Computed values

IrCoNiSi₆ [Imm2] / MS2 / average DOS within approximately ±0.2 eV of the Fermi level 0.240 states/eV per atom